Calculated properties

Crystal & System & Method & Remark & ΔE$_{rxn}$ (separated reactants → adsorbed products) [eV] & net reaction energy with reactants and products at infinite separation [eV] \\
\hline
clean W(110) & reaction [C2H5S]* + Hf(NMe2)4 → NMe2* + [C2H5S]Hf(NMe2)3 (Hf(NMe2)4 = tetrakis(dimethylamido)hafnium) at a full inhibitor layer of diethyl disulfide (bound by Et2S2 → 2 C2H5S*; 2.7 per nm²), 1.48 nm² supercell & optB88-vdW//r2SCAN+rVV10 & not checked against measurements & 0.47 & 0.88 \\